With PET-OMat-S (machine-learned potential), we obtain for CaPd4O8 (space group R-3m) a lowest q = 0 optical phonon frequency ν_opt (minus sign if imaginary) of 124.0 cm-1.